According to GGA-PBEsol, a slab model of the (11-20) surface of As₂MgSn₂ (~8 Å thick, indexed on the ordered crystal's axes, outermost Sn replaced by Pb) has an average nearest-neighbor distance of 2.696 angstrom, a thickness between the outermost atoms of 6.433 angstrom and a nearest-neighbour distance from a substitution site to the rest of the slab of 2.797 angstrom.
At the r²SCAN level, a (10-10) slab of Al₄PtSi [No. 166] (thickness t = 7.3 Å) shows an average nearest-neighbor distance of 2.491 angstrom, a height difference between the highest and lowest nuclei in the film of 6.096 angstrom and a shortest interatomic distance of 2.411 angstrom.
At the HSE level, the (100) surface of Mg2Zn3S5 [Imm2] (7.7 Å film) shows an average nearest-neighbor distance of 2.312 angstrom, a height difference between the highest and lowest nuclei in the film of 6.160 angstrom and a shortest interatomic distance of 2.262 angstrom.
At the r²SCAN level, a (110) slab of In₃PtSc₄ [No. 123] (thickness t = 4.6 Å) shows an average nearest-neighbor distance of 2.917 angstrom, a height difference between the highest and lowest nuclei in the film of 2.401 angstrom and a shortest interatomic distance of 2.638 angstrom.
At the r²SCAN level, a (101) slab of Cu₃ScY₂ [No. 123] (thickness t = 12.7 Å) shows an average nearest-neighbor distance of 2.790 angstrom, a height difference between the highest and lowest nuclei in the film of 11.64 angstrom and a shortest interatomic distance of 2.702 angstrom.
At the r²SCAN level, a (100) slab of O₃TiTl₂ [No. 62] (thickness t = 18.9 Å) shows an average nearest-neighbor distance of 2.046 angstrom, a height difference between the highest and lowest nuclei in the film of 18.18 angstrom and a shortest interatomic distance of 1.792 angstrom.
At the r²SCAN level, a (010) slab of Al₂In₄Sr₃ [No. 12] (thickness t = 4.9 Å) shows an average nearest-neighbor distance of 2.992 angstrom, a height difference between the highest and lowest nuclei in the film of 3.706 angstrom and a shortest interatomic distance of 2.788 angstrom.
At the HSE level, a (11-20) slab of ordered ZnS₀.₇₅Te₀.₂₅ [No. 160] (thickness t = 5.9 Å) shows an average nearest-neighbor distance of 2.332 angstrom, a height difference between the highest and lowest nuclei in the film of 4.824 angstrom and a shortest interatomic distance of 2.264 angstrom.
At the r²SCAN level, a (110) slab of AlCu₄Sc₅ [No. 123] (thickness t = 9.1 Å) shows an average nearest-neighbor distance of 2.669 angstrom, a height difference between the highest and lowest nuclei in the film of 7.123 angstrom and a shortest interatomic distance of 2.615 angstrom.
According to r²SCAN, a (001) slab of NbRh₈ [No. 139] (thickness t = 7.6 Å) has an average nearest-neighbor distance of 2.612 angstrom, a height difference between the highest and lowest nuclei in the film of 5.617 angstrom and a shortest interatomic distance of 2.581 angstrom.
According to r²SCAN, a (001) slab of Te₄VZr₂ [No. 12] (thickness t = 12.1 Å) has an average nearest-neighbor distance of 2.774 angstrom, a height difference between the highest and lowest nuclei in the film of 11.71 angstrom and a shortest interatomic distance of 2.680 angstrom.
According to HSE, the (101) surface of NaBeP [P4/nmm] (13.0 Å film) has an average nearest-neighbor distance of 2.394 angstrom, a height difference between the highest and lowest nuclei in the film of 12.36 angstrom and a shortest interatomic distance of 2.109 angstrom.
According to r²SCAN, a (010) slab of Ge₃NiPt₅ [No. 38] (thickness t = 17.3 Å) has an average nearest-neighbor distance of 2.441 angstrom, a height difference between the highest and lowest nuclei in the film of 15.38 angstrom and a shortest interatomic distance of 2.334 angstrom.
According to rev-vdW-DF2, a two-dimensional structure of P (elemental phosphorus) [No. 164] (3-layer-thick film) has an average nearest-neighbor distance of 2.270 angstrom, a thickness between the outermost atoms of 10.33 angstrom and an average layer spacing d_avg of 4.538 angstrom.
According to HSE, the (010) surface of Pb3SnS4 [P21/m] (8.3 Å film) has an average nearest-neighbor distance of 2.681 angstrom, a height difference between the highest and lowest nuclei in the film of 6.479 angstrom and a shortest interatomic distance of 2.611 angstrom.
At the r²SCAN level, the (11-20) surface of V3Cr4 [R3m] (10.1 Å film) shows an average nearest-neighbor distance of 2.416 angstrom, a height difference between the highest and lowest nuclei in the film of 8.185 angstrom and a shortest interatomic distance of 2.354 angstrom.